Calculated properties

[r²SCAN] orthorhombic BaCaZnAs2 (barium calcium zinc arsenide) (space group Cmc2_1): mean electron mass = 0.31 electron masses